First-principles data

titanium adatom on the mixed silicon–titanium termination of Mn5Si3-type Ti5Si3(10-11), ideal surface with the energetically preferred termination by DFT (PBEsol) (remark: the same calculation in r2SCAN missed its lab check on pure metals' adatoms; uses lower magnetic states in which it wasn't relaxed; the path runs obliquely to this direction) -> activation energy for migration along [010] 1.32 eV, Arrhenius activation energy for diffusion (formation + migration) in direction [010], stoichiometric material at 300 °C 1.48 eV, migration barrier across [010] 1.32 eV, diffusion activation energy Q = E_f + Em across [010], stoichiometric crystal at 300 °C 1.48 eV
polar orthorhombic (Pca21) ZrO2 with Lu on 3.12% of the cation sites and Ta on 3.12% of the cation sites, stress-free, one quasi-random Zr30LuTaO64 cell, lowest unconstrained path found for polarization reversal in 32 formula units by HSE06 on r2SCAN+rVV10 geometries (remark: not checked against measurements) -> ferroelectric switching barrier 35.2 meV per formula unit
4H-SiC [P63mc], O on C's site next to P on Si's site, 4H polytype, charge +2, spin 1/2, on the hexagonal site of C and the quasi-cubic site of Si, about Cs symmetry, nucleus: Si with 4 C at 1.87 to 1.92 Å, 3.09 Å from the atom with the most spin, mean of 2 alike by HSE06 hybrid DFT (remark: the isotropic part lacks core polarization) -> isotropic ²⁹Si hyperfine parameter A_iso -11.7 MHz, anisotropic ²⁹Si hyperfine constant b (A∥ = a + 2b) -1.05 MHz
single In atom on freestanding 1H-MoTe2 monolayer with an Te divacancy formed by removing the top and bottom Te atoms of one column by r2SCAN+rVV10 (remark: not checked against measurements; the top is a crossing of two electronic states; assumes that the spin changes freely; leaving the opening costs more) -> penetration barrier through the sheet from the landing site 1.07 eV, permeation barrier across the sheet, referenced to the lowest-energy site 1.16 eV
two-atom system of uncharged O and Co in free space, lowest-energy electronic solution found, head-on encounter, energy as ECM by scalar-relativistic ωB97M-V (remark: not checked against measurements) -> r_min(E = 1 eV) 1.253 Å, r_min(E = 3 eV) 1.204 Å, r_min(E = 10 eV) 1.094 Å, r_min(E = 30 eV) 0.936 Å, r_min(E = 100 eV) 0.725 Å, r_min(E = 300 eV) 0.549 Å
WO2Cl2(ads) → WOCl2(ads) + O(ads) on the W(110) surface by RPBE//rev-vdW-DF2 (remark: this method puts whole depositions too far uphill; a pose with a barely broken bond is lower) -> reaction energy with each species adsorbed separately -0.83 eV
antipolar Pbca phase of ZrO2 with 6.25% of the cations replaced by Y, another 3.12% by Si and 1.56% of the O atoms removed for charge compensation, σ = 0, single SQS configuration, Zr29Y2SiO63 by DFT (PBEsol) (remark: not checked against measurements) -> calculated electronic band gap (counting any defect levels) 3.75 eV
gaseous ZrCl3(dmp), name: trichloro(3-dimethylaminopropyl)zirconium by r2SCAN-D4//ωB97X-D3(BJ) (remark: not checked against measurements) -> vertical ionisation energy (VIE) 8.79 eV, adiabatic ionization energy (AIE) 7.68 eV, electron affinity (vertical) 0.37 eV, adiabatic electron affinity (EA_a) 0.75 eV, vertical photodetachment energy of the anion 1.08 eV